DD-RSH-CAM predicts that substitutional zinc on the yttrium site in cubic O3Y2 (Wyckoff 24d, CN = 6 (O), d_avg = 2.28 Å) (remark: the carriers may be the host's own; a charge may not be stable; a further charge may be stable; this method missed its lab check) has a lowest stable defect charge state of -3 e.

r²SCAN with HSE06 band edges gives Zr on Hf's site in HfO2 [Pca21] (remark: the carriers may be the host's own; a charge may not be stable; a further charge may be stable) a lowest stable defect charge state of -4 e.

HSE06 gives substitutional nickel on the strontium site in cubic O3SrTi [Pm-3m, cubic] (remark: this method missed its lab check) a lowest stable defect charge state of -1 e.

DD-RSH-CAM gives substitutional antimony on the silicon site in beta-N4Si3 (remark: a charge may not be stable; the carriers may be the host's own; this method missed its lab check) a lowest stable defect charge state of -5 e.

DD-RSH-CAM gives substitutional indium on the tin site in rutile O2Sn [P4_2/mnm, tetragonal] (remark: a lower state may be missing; a further charge may be stable; this method missed its lab check) a lowest stable defect charge state of -1 e.

r²SCAN with HSE06 band edges predicts that substitutional rhodium on the gallium site in zinc-blende AsGa (remark: a charge may not be stable) has a lowest stable defect charge state of -2 e.

DD-RSH-CAM gives interstitial Al in B4C [Cm] (remark: a lower state may be missing; a charge may not be stable; a further charge may be stable; this method missed its lab check) a lowest stable defect charge state of -3 e.

DD-RSH-CAM predicts that Co on Mg's site in MgAl2O4 spinel [Fd-3m] (remark: a further charge may be stable; a charge may not be stable; this method missed its lab check) has a lowest stable defect charge state of -1 e.

r²SCAN+rVV10 with HSE06 band edges gives interstitial boron in triclinic ordered GeSe0.75S0.25 [P-1, triclinic] (ordered alloy) (remark: a lower state may be missing) a lowest stable defect charge state of -3 e.

HSE06 predicts that substitutional scandium on the calcium site in cubic CaF2 [Fm-3m, cubic] (remark: a charge may not be stable; this method missed its lab check) has a lowest stable defect charge state of -2 e.

HSE06 gives interstitial boron in 1T-HfS2 (remark: a lower state may be missing; this method missed its lab check) a lowest stable defect charge state of 0.00 e.

DD-RSH-CAM gives interstitial Si in CuAu-ordered GaAlAs2 [P-4m2] (an ordered alloy) (remark: a further charge may be stable; a lower state may be missing; this method missed its lab check) a lowest stable defect charge state of 0.00 e.

r²SCAN with HSE06 band edges gives substitutional phosphorus on the oxygen site in tetragonal O3PbTi (Wyckoff 1b site, 1-fold coordinated by Ti, mean neighbour distance 1.76 Å) (remark: this method missed its lab check) a lowest stable defect charge state of -1 e.

DD-RSH-CAM gives interstitial P in wurtzite AlN [P63mc] (remark: a lower state may be missing; a charge may not be stable; the guest may have taken a host atom's site; this method missed its lab check) a lowest stable defect charge state of -3 e.

HSE06 predicts that interstitial As in HfZrO4 [Cmmm] (remark: a lower state may be missing; a charge may not be stable; the carriers may be the host's own; this method missed its lab check) has a lowest stable defect charge state of -5 e.

HSE06 predicts that interstitial ruthenium in tetragonal OSn (remark: a lower state may be missing; this method missed its lab check) has a lowest stable defect charge state of 0.00 e.